DFT results

## tetragonal As2CaLa2 [No. 127], (100)-oriented surface, t_film = 4.0 Å
DFT-PBEsol results
surface formation energy: 1.24 J/m^2

## chalcopyrite BCuSe2 [No. 122], Sn replacing Cu (SnCu), 1 out of 8
DFT-HSE06 results
calculated width of the largest electronic gap close to EF: 0.627 eV
calculated highest occupied to lowest unoccupied eigenvalue gap: 0.000 eV